Computed values

Within r2SCAN+rVV10, the (100) surface of In2GeSe4 (space group C2/m) is found to have an ionization potential (IP) of 5.21 eV.
cubic Hf<sub>3</sub>NbO (space group Pm-3m, #221) was studied in r2SCAN, where its shear modulus of elasticity equals 82 GPa and its E-modulus equals 210 GPa.
cubic TiIr<sub>31</sub> (space group Pm-3m, #221) (no spin) was studied in r2SCAN, where its cell volume per atom equals 14.2 Å³/atom.
Within r2SCAN, the (111) surface of half-Heusler LiZnAs (space group F-43m) (remark: may be polar) is found to have a surface formation energy of 0.64 J/m2.
Within r2SCAN+U, NaPr2MnTi2O9 (space group P1) is found to have an incompressibility of 161 GPa.
cubic Pb<sub>6</sub>SiO<sub>8</sub> (space group F-43m, #216) was studied in r2SCAN with spin-orbit coupling, where its E<sub>g</sub> (r2SCAN+SOC) equals 2.42 eV.
Within HSE06, orthorhombic Pb<sub>3</sub>ZrTi<sub>2</sub>O<sub>9</sub> (space group Pmm2, #25) is found to have a cell volume per atom of 13.8 Å³/atom.
monoclinic Na<sub>2</sub>In<sub>2</sub>GeSe<sub>6</sub> (space group Cc, #9) was studied in r2SCAN, where its magnetization M equals 0.00 μ_B/atom.
rhombohedral CdAl<sub>4</sub>As<sub>4</sub>S (space group R3m, #160) was studied in r2SCAN, where its incompressibility equals 73 GPa.
The (311) surface of NiSi2 (space group Fm-3m) (no spin) was studied in r2SCAN, where its surface formation energy equals 1.40 J/m2.
gamma-CaSO<sub>4</sub> (space group P6<sub>2</sub>22, #180) was studied in HSE06, where its computed E<sub>gap</sub> equals 7.62 eV.
Within r2SCAN, hexagonal Ce<sub>3</sub>Al (space group P6<sub>3</sub>/mmc, #194) is found to have a shear modulus of elasticity of 23 GPa and an E-modulus of 57 GPa.
monoclinic GdSbBr<sub>6</sub> (space group C2, #5) was studied in r2SCAN+rVV10 (remark: the magnetic order is undecided), where its maximum on-site magnetic moment equals 6.97 μB, its magnetization equals 0.30 T and its E(lowest non-FM order) − E(FM) equals 0.0 meV per magnetic atom.
Within PBEsol, the (100) facet of monoclinic Ta<sub>5</sub>NbC<sub>4</sub> (space group C2/m, #12) is found to have a vacuum work function of 4.38 eV.
The (100) facet of orthorhombic Pd<sub>3</sub>Bi (space group Pmma, #51) was studied in RPA, on RPBE's structures, where its H adsorption energy (RPA) equals -0.52 eV, its RPA adsorption energy of CO equals -1.23 eV and its atomic hydrogen adsorption energy minus CO adsorption energy within the random-phase approximation (RPA) equals 0.72 eV.
BaLa2(Te3O8)(TeO3)2 (space group C2/c) was studied in r2SCAN, where its cell volume per atom equals 16.7 Å³/atom.